DFT results

tetragonal IrRhVTa (I-4m2); r2SCAN; energy of formation -0.58 eV/atom
monoclinic InF2 (C2/m); r2SCAN; energy of formation -2.50 eV/atom
tetragonal Sn3Ni12Sc (P4/mmm); r2SCAN; energy of formation -0.19 eV/atom
SbBO3 (Cc); r²SCAN+rVV10; energy of formation -1.94 eV/atom
cubic InAg2Mg (Fm-3m); r2SCAN; energy of formation -0.16 eV/atom
tetragonal NbSrO3 (I4/mcm); r2SCAN; energy of formation -3.09 eV/atom
La2MgAl (Imm2); r2SCAN; energy of formation -0.23 eV/atom
Pu(IO3)4 (P42/n); r²SCAN+rVV10; energy of formation -0.91 eV/atom